First-principles data

* reactant complex of the gas-phase abstraction Cu(acac)2 + Cl → Cu(CH3C(O)CHC(CH2)O)(acac) + HCl, triplet; acac: acetylacetonate: ωB97M-V//ωB97X-D3(BJ) (remark: not checked against measurements) enthalpy at 298 K relative to the separated reactants -89.4 kJ/mol
* reactant complex of the gas-phase protolysis Ru(acac)2(CO)2 + HCl → Ru(acac)Cl(CO)2 + Hacac, singlet; Hacac: acetylacetone (enol), acac: acetylacetonate: PW6B95-D3(BJ)//ωB97X-D3(BJ) (remark: not checked against measurements) enthalpy at 298 K relative to the separated reactants -30.4 kJ/mol
* reactant complex of the gas-phase oxidative addition Ir(Me-amd)(CO) + SiH2Cl2 → Ir(Me-amd)(SiH2Cl)Cl(CO), singlet; Me-amd: N,N'-dimethylacetamidinate: PBE0-D3(BJ)//ωB97X-D3(BJ) (remark: not checked against measurements) enthalpy at 298 K relative to the separated reactants -20.6 kJ/mol
* product complex for the gas-phase abstraction reaction VOCl3 + SiCl3 → VOCl2 + SiCl4, total electron spin 1/2: ωB97M-V//ωB97X-D3(BJ) (remark: not checked against measurements) enthalpy at 298 K relative to the separated reactants -225.8 kJ/mol
* the product complex of the gas-phase abstraction YCl3 + SiCl3 → YCl2 + SiCl4, doublet: r2SCAN-D4//ωB97X-D3(BJ) (remark: not checked against measurements) enthalpy at 298 K relative to the separated reactants -65.8 kJ/mol
* an intermediate of the gas-phase ligand exchange Ru(acac)2(CO)2 + Al(CH3)2Cl → Ru(acac)Cl(CO)2 + Al(acac)(CH3)2, singlet, with both the old and the new bonds; acac: acetylacetonate: PW6B95-D3(BJ)//ωB97X-D3(BJ) (remark: not checked against measurements) enthalpy at 298 K relative to the separated reactants -94.2 kJ/mol
* product complex (PC) for Ni(CH2CHCH2)2 + HBr → Ni(CH2CHCH2)Br + CH3CHCH2 (protolysis, gas phase), in the singlet electronic state: r2SCAN-D4//ωB97X-D3(BJ) (remark: not checked against measurements) enthalpy at 298 K relative to the separated reactants -127.8 kJ/mol
* pre-reaction complex of the gas-phase oxidative addition CoCl2 + CH4 → CoH(CH3)Cl2, spin-3/2 state: PW6B95-D3(BJ)//ωB97X-D3(BJ) (remark: not checked against measurements) enthalpy at 298 K relative to the separated reactants -8.0 kJ/mol
* the product complex of the gas-phase abstraction CrO2Cl2 + SiH3 → CrO2Cl + SiH3Cl, doublet: PBE0-D3(BJ)//ωB97X-D3(BJ) (remark: not checked against measurements) enthalpy at 298 K relative to the separated reactants -240.9 kJ/mol
* intermediate in the gas-phase ligand-exchange reaction ZrF4 + BCl3 → ZrClF3 + BCl2F, in the singlet state, with the new bonds and those yet to be cleaved: PBE0-D3(BJ)//ωB97X-D3(BJ) (remark: not checked against measurements) enthalpy at 298 K relative to the separated reactants -43.0 kJ/mol
* the reactant complex of the gas-phase abstraction Ru(CH2CHCHCH2)(PhEt) + Br → Ru(cyclo[C(CHCH3)CHCHCHCHCH])(CH2CHCHCH2) + HBr, doublet; PhEt: ethylbenzene: ωB97M-V//ωB97X-D3(BJ) (remark: not checked against measurements) enthalpy at 298 K relative to the separated reactants -115.5 kJ/mol
* reactant adduct in the vapor-phase protolysis step ZrCl4 + CH3SH → Zr(CH3S)Cl3 + HCl, in the singlet electronic state: PW6B95-D3(BJ)//ωB97X-D3(BJ) (remark: not checked against measurements) enthalpy at 298 K relative to the separated reactants -55.3 kJ/mol
* product complex of the gas-phase ligand exchange Cu(P(CH3)3)(acac) + AlCl3 → Cu(P(CH3)3)Cl + Al(acac)Cl2, singlet; acac: acetylacetonate: r2SCAN-D4//ωB97X-D3(BJ) (remark: not checked against measurements) enthalpy at 298 K relative to the separated reactants -224.5 kJ/mol
* reactant adduct in the vapor-phase protolysis step RuCl2(CO)3 + CH3OH → Ru(CH3O)Cl(CO)3 + HCl, in the singlet electronic state: PBE0-D3(BJ)//ωB97X-D3(BJ) (remark: not checked against measurements) enthalpy at 298 K relative to the separated reactants -112.7 kJ/mol
* reactant complex of the gas-phase abstraction TaH3Cp2 + NH2 → TaH2Cp2 + NH3, total electron spin 1/2: PBE0-D3(BJ)//ωB97X-D3(BJ) (remark: not checked against measurements; strong spin-orbit coupling is left out) enthalpy at 298 K relative to the separated reactants -15.3 kJ/mol
* intermediate of the gas-phase abstraction Ti(N(CH3)2)2Cl2 + H → Ti(N(CH3)2)2Cl + HCl, doublet, with both the old and the new bonds, off the path: PBE0-D3(BJ)//ωB97X-D3(BJ) (remark: not checked against measurements) enthalpy at 298 K relative to the separated reactants -34.9 kJ/mol
* intermediate in the gas-phase ligand-exchange reaction Sc(CH3)Br2 + Al(CH3)3 → Sc(CH3)2Br + Al(CH3)2Br, in the singlet state, with the new bonds and those yet to be cleaved: r2SCAN-D4//ωB97X-D3(BJ) (remark: not checked against measurements) enthalpy at 298 K relative to the separated reactants -141.9 kJ/mol
* reactant complex of the gas-phase oxidative addition Rh(acac) + Cl2 → Rh(acac)Cl2, triplet; acac: acetylacetonate: r2SCAN-D4//ωB97X-D3(BJ) (remark: not checked against measurements; a ground state's spin is unsure) enthalpy at 298 K relative to the separated reactants -123.2 kJ/mol
* reactant complex of the gas-phase abstraction Al(CH3CH(CH3)O)(CH3)2 + H → Al(CH3C(CH3)O)(CH3)2 + H2, total electron spin 1/2: ωB97M-V//ωB97X-D3(BJ) (remark: not checked against measurements) enthalpy at 298 K relative to the separated reactants -28.6 kJ/mol
* entrance-channel complex of the protolysis PtF6(g) + (CH3)3CNH2(g) → Pt((CH3)3CNH)F5(g) + HF(g), spin triplet: ωB97M-V//ωB97X-D3(BJ) (remark: not checked against measurements; strong spin-orbit coupling is left out) enthalpy at 298 K relative to the separated reactants -254.8 kJ/mol
* reactant complex of the gas-phase abstraction Co(tmeda)Cl2 + Cl → Co(CH3N(CH2)CH2CH2N(CH3)CH3)Cl2 + HCl, triplet; tmeda: tetramethylethylenediamine: PW6B95-D3(BJ)//ωB97X-D3(BJ) (remark: not checked against measurements) enthalpy at 298 K relative to the separated reactants -112.3 kJ/mol
* reactant adduct in the vapor-phase protolysis step VCl4 + CH3OH → V(CH3O)Cl3 + HCl, total electron spin 1/2: PBE0-D3(BJ)//ωB97X-D3(BJ) (remark: not checked against measurements) enthalpy at 298 K relative to the separated reactants -43.8 kJ/mol
* association complex formed by NiCl2 and Zn(C2H5)2 in the gas phase before they exchange ligands to yield Ni(C2H5)Cl and Zn(C2H5)Cl, spin triplet: ωB97M-V//ωB97X-D3(BJ) (remark: not checked against measurements) enthalpy at 298 K relative to the separated reactants -30.2 kJ/mol
* product complex of the gas-phase reaction Mo(N(CH3)2)4 + SiH(NH2)3 → MoH(N(CH3)2)3 + Si(NH2)3(N(CH3)2), singlet; second reactant: a molecular model of a hydride on nitride; surface modeled: silicon nitride: ωB97M-V//ωB97X-D3(BJ) (remark: not checked against measurements) enthalpy at 298 K relative to the separated reactants -35.7 kJ/mol